We ran HSE06 on a Ge atom (bonded to 1 O at 1.83 Å and 3 Ge at 2.46 to 2.64 Å; 2.6 Å from the defect's centre; 0.5 Å into the Ge from the interface) at a Ge dangling bond (backed by two O and one Ge) (charge -1; 1.5 Å into the amorphous GeO2 from the interface) in a stack of atomistic model 2 of GeO2 on the (001) surface of germanium (remark: one small model of the interface) and found that its intrinsic-atomic-orbital (IAO) charge of Ge (ground state) is 0.44 e.
When the reaction Si-H* + SiH2I2 → Si-I* + SiH3I on silicon (100) surface, 2×1 dimer reconstruction, with one hydrogen atom on each dimer atom (1.18 nm² supercell, gas pressure 10 Pa) is calculated with transition-state theory on ωB97M-V//r2SCAN+rVV10 (remark: r2SCAN+rVV10 missed its lab check on sticking probabilities), the Arrhenius activation energy of the reaction from the adsorbed state (250 °C) is 1.54 eV, the log10 of the rate constant of the reaction from the adsorbed state in s⁻¹ (250 °C) is -1.7, the log10 of the reverse rate constant in s⁻¹ (250 °C) is -3.6 and the log10 of the reaction probability per collision (250 °C) is -14.9.
We ran ωB97M(2)//PBE0-D3(BJ) on the gas-phase reaction GaMe2(CH2tBu) → GaMe2 + CH2tBu (remark: not checked against measurements) and found that its bond dissociation enthalpy at 298 K is 310.6 kJ/mol.
When gaseous NiCl2(OH2)⁺ (doublet, cation of: aquadichloronickel) is calculated with B2GP-PLYP-D3(BJ)//ωB97X-D3(BJ), the electronic energy of the quartet relative to the doublet is 0.18 eV.
When Si2 adsorbed on the Mo (321) facet is calculated with rev-vdW-DF2 (remark: an adsorbate's atoms are at most weakly bonded to each other), the net Bader charge on the adsorbate is -0.70 e, the work function change on adsorption (one adsorbate per 1.11 nm²) is 0.15 eV and the highest harmonic wavenumber of the adsorbate is 277 cm-1.
We ran r2SCAN+rVV10 on a slab model of the orthorhombic Pca21 ZrO2 (010) surface (free-standing, 6 cation layers) (top and bottom surfaces each with 1 NH replacing oxygen per 27 Å² cell, polar direction c) (remark: not checked against measurements; sensitive to the arrangement of H; the k-mesh can miss a band edge) and found that its electron affinity (from the bulk band edge, mean of both faces) is 2.43 eV.
We ran optB88-vdW//rev-vdW-DF2 on CNH* → NH* + C* on Al/Ni-terminated NiAl(110) (remark: the same calculation in rev-vdW-DF2 missed its lab check) and found that its activation barrier from the adsorbed reactant is 1.00 eV.
We ran scalar-relativistic LDA on an isolated pair of neutral La and W atoms (lowest electronic state found, classical scattering by the repulsive part of the potential, by centre-of-mass energy) (remark: not checked against measurements) and found that its momentum-transfer cross section (at 100 eV) is 5.39 Å², its momentum-transfer cross section (at 300 eV) is 3.65 Å², its momentum-transfer cross section (at 1000 eV) is 2.16 Å² and its momentum-transfer cross section (at 3000 eV) is 1.22 Å².
When polar orthorhombic (Pca21) HfO2 ((001) film at -3% biaxial strain, lowest unconstrained path found for polarization reversal in 32 formula units) is calculated with LDA (remark: not checked against measurements; the path passes a structure below both polar states), the switching barrier is 31.2 meV per formula unit.
When an In atom (bonded to 5 O; to 6 O without the defect; 2.55 Å from the defect) at interstitial H (charge +1; as a hydroxyl; nearest metals Zn at 2.3 Å, Zn at 2.4 Å, In at 2.5 Å, Ga at 2.7 Å and Ga at 3.4 Å) in amorphous InGaZnO4 of low density (5.53 g/cm³) is calculated with r2SCAN (remark: not checked against measurements; a learned potential made the glass; without the cell's charged background, about 0.2 eV higher per unit of positive charge; with the core hole its sign may differ), the initial-state In 1s binding-energy shift (relative to its element's mean in the defect-free film) is 0.05 eV and the initial-state In 1s binding-energy shift (relative to the same atom without the defect) is 0.18 eV.
We ran PBEsol ΔSCF on r2SCAN+rVV10 geometries on an N atom (in C4H13N2Si; bonded to 2 C and Si) of reacted SiH(NMe2)3 (split into C4H13N2Si (on Al and N) and C2H6N (on Al)) on clean AlN(10-10) slab (surface coverage 1.08 nm⁻²) (remark: its lab check passed, but had no case like this; other products may be lower) and found that its core-level N 1s binding energy (from the vacuum level of the adsorbate-free surface, calibrated to one measured line) is 403.64 eV and its core-level N 1s binding-energy shift (relative to the substrate's own line) is 2.28 eV.
When the B + Mn system (two neutral atoms in free space) (lowest-energy state found, zero impact parameter, as a function of c.m. collision energy) is calculated with scalar-relativistic Hartree-Fock (remark: not checked against measurements), the distance of closest approach (at 3 eV) is 1.531 Å, the distance of closest approach (at 10 eV) is 1.218 Å, the distance of closest approach (at 30 eV) is 0.929 Å, the distance of closest approach (at 100 eV) is 0.694 Å, the distance of closest approach (at 300 eV) is 0.501 Å and the distance of closest approach (at 1000 eV) is 0.3122 Å.
When the pre-reaction complex of the gas-phase silylation NiCl2 + SiH4 → Ni(SiH3)Cl + HCl (S = 1) is calculated with ωB97X-D3(BJ), the H-Cl distance (bond that the reaction forms) is 2.95 Å and the H-Cl Mayer bond order (bond that the reaction forms) is 0.00.
We ran LAK on r2SCAN geometries on an In atom (bonded to 4 O and 1 H; to 5 O without the defect; 2.30 Å from the defect) at an O vacancy holding one H (charge +1; as H on metal; the missing O was bonded to 2 In and 2 Zn; nearest metals Zn at 1.8 Å, In at 2.1 Å, In at 2.3 Å, Zn at 2.5 Å and In at 3.1 Å) in amorphous mixed oxide of indium, gallium and zinc in the atomic proportions 1:1:2 (remark: such values missed their lab check, which had only other elements; a learned potential made the glass) and found that its quadrupole coupling C_Q of ¹¹⁵In is -274 MHz.
When the recoil ejection of Si from the surface of bare Si0.5Ge0.5(100), with buckled dimers (p(2×2)) (kick along the outward normal to the Si atom, which has 2 Si-Ge and 1 Si-Si bonds to the surface and lies 0.90 Å below the highest atom, 1.22 nm² cell at 0 K, one trajectory after a recoil of 6.718 eV) is calculated with r2SCAN molecular dynamics, the kinetic energy of the Si along the normal (at 88.49 fs) is 0.49 eV, the kinetic energy of the Si along the normal (at 116.31 fs) is 0.30 eV and the kinetic energy of the Si along the normal (at 156.06 fs) is 0.17 eV.
When an isolated 1.76 nm thick (111) slab of Rh (Fm-3m) (slab of 8 atomic layers, ordered F adlayer (8 atoms/nm²) on the top surface, 300 K, transport along [10-1]) is calculated with RPBE on rescaled r2SCAN geometries (remark: not checked against measurements; for the clean film: the relaxation wasn't fully converged; for the clean film: functionals differ widely on its moments), the ratio to the clean film's ballistic conductance (along the same crystal direction) is 0.891.
When the reaction Si3H8* → SiH3SiH2* + SiH3* on Si-terminated C54-TiSi2(111) precovered with 10.3 Cl per nm² (surface cell area 1.36 nm²) is calculated with r2SCAN+rVV10//rev-vdW-DF2 (remark: not checked against measurements; the surface itself rearranges; the layer rearranges into a lower form than its reference; an adsorbed state may be short-lived; it may split as it lands; the layer rearranges into a higher form than its reference, and a lower one may exist; the layer has a lower arrangement that the search missed; may include a further rebuilding of the surface), the reaction energy (each species adsorbed separately) is 0.23 eV.
We ran harmonic transition-state theory on optB88-vdW//rev-vdW-DF2 on the dissociation of adsorbed CH3CH2I into adsorbed CH3CHI and H on Cu(111) (remark: the same calculation in rev-vdW-DF2 missed its lab check on barriers) and found that its log10 of the forward rate constant in s⁻¹ (200 °C) is -2.7, its log10 of the forward rate constant in s⁻¹ (300 °C) is 0.0, its log10 of the forward rate constant in s⁻¹ (400 °C) is 1.8, its log10 of the backward rate constant in s⁻¹ (300 °C, per site at unit coverages) is 5.9 and its log10 of the reaction probability per collision from the gas (300 °C) is -10.1.
We ran TASK on interstitial O near the interface of amorphous Al2O3 on amorphous InGaZnO4 (3.9 Å into the amorphous InGaZnO4 from interface 1, bonded to 1 Ga + 2 O at charge +2, bonded to 1 Ga + 2 In at charge -2) (remark: one site in one model; shallow levels aren't counted; its depth differs with its charge) and found that its stable charge with the Fermi level at the VBM of amorphous InGaZnO4 is 1 e and its stable charge with the Fermi level at the CBM of amorphous InGaZnO4 is -2 e.
When the reaction Al(CH3)2BrCl* → Al(CH3)BrCl* + CH3* on Al-terminated Al3Ti(110) is calculated with RPBE//rev-vdW-DF2 (remark: this method puts whole depositions too far uphill), the reaction energy (each species adsorbed separately) is -0.19 eV.
We ran optB86b-vdW on 6L-WSe2 in the AbA-BcB-AbA-BcB-AbA-BcB configuration (bottom-up stacking notation, uppercase anions) (remark: not checked against measurements) and found that its valence band maximum relative to the vacuum above is -5.062 eV and its conduction band minimum relative to the vacuum above is -4.000 eV.
We ran r2SCAN+rVV10 on one CO molecule in a-C:H with 36 at.% H (modeled as C96H54) (migration bottleneck of one amorphous cell, 21 C in the ring, nearest atom of the unperturbed glass 1.32 Å from the centre, shortest contact O···H = 2.03 Å, at the saddle point) (remark: the glass is a bond-switching model; for the intact gas, which may also react with the glass) and found that its Bader charge of the molecule is -0.09 e, its bond length in the molecule is 1.144 Å, its largest displacement of an atom of the glass is 0.87 Å and its strain energy of the glass is 0.62 eV.
When a Si dangling bond (backed by three Si, a centre of the Pb family) near the interface of Si4O5N2/Si(001) interface (0.9 Å into the Si from interface 1, total charge +1, reaction: Si-H → bare Si + H in a nearby bond) is calculated with r2SCAN + transition-state theory with a kT/h prefactor (remark: one path at one site in one model; the products have a lower arrangement; the same calculation in HSE06 missed its lab check), the log10 of the zero-point-corrected reverse rate per second (at 125 °C) is 8.3 and the log10 of the zero-point-corrected reverse rate per second (at 400 °C) is 10.4.
We ran ωB97M-V//ωB97X-D3(BJ) on the gas-phase reaction CFClBrI⁻ → CClBrI + F⁻ (remark: not checked against measurements) and found that its dissociation energy at 0 K is 2.72 eV.